Simulation summary

| Formula | Symmetry | Case | Functional | Remark | Result |
|---|---|---|---|---|---|
| orthorhombic MoNiSi(001) surface | Pnma | 10.4 Å film | hybrid DFT (HSE06) | - | computed band gap 0.00 eV |
| YScPd2 | Fm-3m | (110) surface, 4.8 Å film | DFT (r2SCAN) | - | DOS within ~0.2 eV of EF 0.768 states/eV per atom |
| rhombohedral Ti6Al7 | R-3m | Ga_Al defect (6-fold site), 1 in 28 | DFT-PBEsol | - | substitution energy E_sub -0.13 eV |
| Pd3AgHg3 | C2/m | - | DFT (r2SCAN) | - | density ρ 13.78 g/cm^3; average nearest-neighbor distance ⟨dNN⟩ 2.841 angstrom; unit cell dimension a 4.791 angstrom; cell length b 22.11 angstrom; unit cell dimension c 4.777 angstrom; cell angle beta (conventional cell) 101.4 deg |
| B11 TiAg | P4/nmm | W_Ti defect, 1 in 16 | HSEsol | - | DOS within ~0.4 eV of EF 0.432 states/eV per atom |
| cubic SnC2N4 | Pn-3m | - | PET-MAD-S 1.6 (machine-learned potential) | - | cell volume per atom 27.8 A^3/atom |
| tetragonal PdNiP | P4/nmm | - | DFT-PBEsol | doubtful: the cell is unstable against strain in DFT | elastic tensor component C11 209.3 GPa; elastic tensor component C12 174.2 GPa; elastic tensor component C13 177.2 GPa; elastic tensor component C33 316.1 GPa; elastic tensor component C44 13.02 GPa |
| tetragonal CaSc4Zn5(101) surface | P4/mmm | 13.2 Å film | hybrid DFT (HSE06) | doubtful: it includes the strain energy of another functional's geometry | surface energy σ 1.41 J m-2 |
| triclinic Ti5Mo(110) surface | P-1 | 7.9 Å film | hybrid DFT (HSE06) | - | computed band gap 0.00 eV |
| orthorhombic Au4InSn2 | Pbam | - | hybrid DFT (HSE06) | - | computed band gap 0.00 eV |
| tetragonal BeSiSb2(110) surface | I-42d | 8.2 Å film | hybrid DFT (HSE06) | - | electron affinity χ 4.51 eV |
| Ta8Au | C2/m | - | DFT (r2SCAN) | - | unit cell dimension a 10.26 angstrom; cell length b 9.660 angstrom; unit cell dimension c 3.450 angstrom; density ρ 16.96 g/cm^3; average nearest-neighbor distance ⟨dNN⟩ 2.838 angstrom; average distance from Au to its 14 nearest neighbors 3.055 angstrom |